DFT results

formula & system & method & remark & result \\
\hline
the hcp Ru(0001) / 7.2 Cl atoms per nm² / CsCl-type RuAl(110) junction & listed from the bottom up, matched at 15:8 surface cells, strained by up to 2%, close-packed rows parallel & DFT (r2SCAN) & an idealized interface; a lower structure may exist & mean Bader partial charge of Cl in the interlayer -0.69 e; shortest Cl-Al contact 2.21 angstrom; shortest Cl-Ru contact 2.35 angstrom \\
12.3 Cl/nm² at the interface of two hcp Ru(0001) crystals & lower layer first, close-packed rows parallel & DFT (r2SCAN) & an idealized interface & mean Bader partial charge of Cl in the interlayer -0.48 e; shortest Cl-Ru contact 2.40 angstrom \\
interface between two Si-terminated fluorite CoSi2(111) slabs with 8.2 interfacial Cl atoms per nm² & lower layer first, close-packed directions parallel, aligned electrodes & DFT (r2SCAN) & an idealized interface; a lower structure may exist & mean Bader partial charge of Cl in the interlayer -0.75 e; shortest Cl-Si contact 2.07 angstrom; shortest Cl-Co contact 3.54 angstrom \\
the C40 TaSi2(0001) / 6.7 Cl atoms per nm² / C40 TaSi2(0001) junction & listed from the bottom up, close-packed rows parallel & DFT (r2SCAN) & an idealized interface & mean Bader partial charge of Cl in the interlayer -0.65 e; shortest Cl-Si contact 2.79 angstrom; shortest Cl-Ta contact 2.41 angstrom \\
Ir-Ir contact between fcc (111) faces with interfacial Cl at 3.5 at/nm² & sequence given from the bottom, parallel close-packed rows, twinned leads & DFT (r2SCAN) & an idealized interface & mean Bader partial charge of Cl in the interlayer -0.36 e; shortest Cl-Ir contact 2.37 angstrom \\